At the the study of a defect in HSE06 (with r²SCAN's lattice and size correction) level, the point defect $\mathrm{V_{O}}$ in Ca$_3$MoO$_6$ (#148) shows a depth of the deepest anion vacancy level from the nearest band edge (HSE06) of 0.93 eV.